Calculations on chlorine on the selenium site in zirconium triselenide (#11) (2e Wyckoff site, (x, y, z) = (0.74, 0.25, 0.45)) with r2SCAN+rVV10 with HSE06 band edges (remark: further charges may be stable) yield an ε(0/1+) − Ev of 1.00 eV and an Ec − ε(0/1+) of 0.04 eV. With r2SCAN with HSE06 band edges, we obtain for nitrogen on the oxygen site in MgTe2O5 (#60) (growth environment most conducive to this defect, lattice site 4c (0, 0.44, 0.25)) (remark: further charges may be stable) a defect formation enthalpy with the Fermi energy at midgap of 2.42 eV. Calculations on Si2Te2I (#2) with r2SCAN+rVV10 yield a distance to the convex hull of 37 meV atom⁻¹, a cohesive energy of 3.35 eV per atom, a crystal density of 4.10 g/cm^3 and a ΔHf (incl. SOC) of -0.124 eV per atom. Calculations on fluorine on the oxygen site in strontium yttrium oxide (#63) (growth environment most conducive to this defect, lattice site 4c (0, 0.45, 0.25)) with r2SCAN with HSE06 band edges yield a formation energy at the VBM for charge state +1 of -3.85 eV and a formation energy at the VBM for charge state 0 of 0.81 eV. With hybrid DFT (HSE06), we obtain for a randomly substituted solid solution of Gd2Sn0.5Ru1.5O7 (#227) a theoretical energy band gap of 1.88 eV. Calculations on a defect pair of germanium on the yttrium site and nitrogen on the oxygen site in bixbyite yttrium oxide with hybrid DFT (HSE06) yield an ε(3+/4+) − Ev of 1.28 eV, an Ec − ε(3+/4+) of 4.38 eV, an ε(1+/3+) − Ev of 1.85 eV, an Ec − ε(1+/3+) of 3.80 eV, an ε(0/1+) − Ev of 2.09 eV and an Ec − ε(0/1+) of 3.56 eV. With r2SCAN+U, we obtain for the (101) surface of FeIn(AsO4)2 (I-4m2) (ending in Fe over 2 O, from the bulk band edges) an ionisation energy of 7.95 eV. Calculations on Ru3ScC(111) surface (#221) (terminated by half a layer of C over ScRu3) with DFT (r2SCAN) yield a direction-averaged surface stress (tensile positive) of 2.0 N/m. Calculations on Ti4Fe3CaO12(211) surface (#204) (terminated by O over O and O, from the bulk band edges) with hybrid DFT (HSE06) yield an ionisation energy of 6.31 eV. Calculations on Ga2Fe6B(11-20) surface (#189) (terminated by Fe over 2 Fe) with DFT (r2SCAN) yield an electron work function of 3.92 eV. With r2SCAN with HSE06 band edges, we obtain for antimony on the tin site in antifluorite magnesium stannide (#225) an ε(0/1+) − Ev of 0.19 eV and an Ec − ε(0/1+) of 0.01 eV. With r2SCAN with HSE06 band edges, we obtain for bismuth on the germanium site in sillenite Bi12GeO20 (at the allowed chemical potentials that minimize its formation energy) a defect formation enthalpy with the Fermi energy at midgap of 0.78 eV.